Simulation summary

DFT (PBEsol) gives SiO2 [I-4m2, No. 119] (+0.75% biaxial strain in the (100) plane) (remark: doubtful) a hole mass (harmonic mean over directions) of 2.774 m_e.

GW (G0W0 from PBE) gives GaAl2P2As [Imm2, No. 44] a calculated band gap of 2.09 eV.

r2SCAN meta-GGA predicts that Pb3GeSn2 [Imm2, No. 44] has a density of 7.103 g/cm³, a mean distance to the nearest neighbour of 2.831 Å, a lattice constant a of 4.627 Å, a lattice constant b of 4.657 Å, a lattice constant c of 20.22 Å and a mean distance from the Pb site to its 4 nearest neighbours of 2.929 Å.

GW (G0W0 from PBE) gives wurtzite AlN (on the lattice of GaN) a calculated smallest direct gap of 4.899 eV. In experiments on unstrained AlN (wurtzite, P63mc), the band gap is 6.2 eV (300 K, direct).

PET-OMat-S (machine-learned potential) gives Sr2GaBiO6 (strontium gallium bismuth oxide) [Fm-3m, No. 225] (on the lattice of Sr2GaTaO6) a bulk modulus of 179 GPa.

PET-OMat-S (machine-learned potential) predicts that the Co-Cu compound CoCu4 [P-1, No. 2] has a bulk modulus of 150 GPa.

r2SCAN meta-GGA gives PbP (lead phosphide) [P4/mmm, No. 123] a density of 7.889 g/cm³, a mean distance to the nearest neighbour of 2.873 Å, a lattice constant a of 2.954 Å, a lattice constant c of 5.745 Å and a mean distance from the P site to its 6 nearest neighbours of 2.927 Å.

DFT (PBEsol) gives TaNbO5 (tantalum niobium oxide) [P2_1/m, No. 11] (+3.6% biaxial strain in the (001) plane) a lattice constant a of 3.982 Å, a lattice constant b of 7.989 Å, a lattice constant c of 6.676 Å, a density of 5.796 g/cm³, a mean distance to the nearest neighbour of 1.959 Å and a shortest distance from Ta to its first shell of neighbours of 1.923 Å.

DFT (PBE) gives Ti3Zr3C4 (titanium zirconium carbide) [P3m1, No. 156] a calculated band gap of 0.00 eV.

r2SCAN meta-GGA predicts that HfSnO4 (hafnium tin oxide) [Cmmm, No. 65] (+0.5% biaxial strain in the (001) plane) has a calculated smallest direct gap of 2.988 eV.

DFT (PBEsol) gives AgReO4 [I41/a] (+2.4% biaxial strain in the (100) plane) a mean electron effective mass of 0.97 electron masses.

PBE+D3(BJ) predicts that Mo3ReS8 (molybdenum rhenium sulfide) [P-6m2, No. 187] (-1.5% biaxial strain in the (0001) plane) has a lattice constant a of 3.101 Å, a lattice constant c of 24.23 Å, a density of 6.013 g/cm³, a mean distance to the nearest neighbour of 2.393 Å, a shortest distance from Re to its first shell of neighbours of 2.400 Å and a longest distance from Re to its first shell of neighbours of 2.400 Å.

DFT (PBEsol) gives a 2D slab of Bi3SbSe2Te4 a lattice constant a of 4.234 Å, a lattice constant b of 7.349 Å, a mean distance to the nearest neighbour of 2.962 Å, a height between the outermost atoms of 7.350 Å, a shortest distance from Se to its first shell of neighbours of 2.844 Å and a longest distance from Se to its first shell of neighbours of 2.872 Å.

DFT (PBE) gives Hg4TeSe3 [P-43m, No. 215] (+3% biaxial strain in the (001) plane) an energy relative to the unstrained cell of 5.728 meV/atom and a mean in-plane stress, positive in tension of 0.961 GPa.

HSE06@PBE gives Cd3HgS3Se [P3m1, No. 156] a calculated band gap of 0.90 eV.

rev-vdW-DF2 predicts that NbWTe4 (niobium tungsten telluride) [P-6m2, No. 187] has a volume of 26.0 Å³ per atom.